An O atom (neighbours Ga at 1.84 Å (which has 4 O), In at 2.10 Å (4 O), In at 2.15 Å (6 O); 2.65 Å from the defect) at an O vacancy (charge 0; the missing O was bonded to 1 In, 1 Ga and 2 Zn; nearest metals Zn at 2.1 Å, Ga at 2.2 Å, In at 2.3 Å, Zn at 2.4 Å and Zn at 3.0 Å) in InGaZnO4 in a low-density amorphous state at 4.75 g/cm³ (1 eV broadening, energy scale calibrated to ZnO's measured peak) was studied in r2SCAN with a full core hole (remark: not checked against measurements; a learned potential made the glass), where its O K-edge σ_abs at peak 1 of 3 equals 1.04 Mb, its O K-edge XAS intensity at the top of peak 2 of 3 (as a cross section) equals 1.10 Mb and its O K-edge XAS peak height (absolute cross section, 3rd of 3 peaks) equals 0.55 Mb.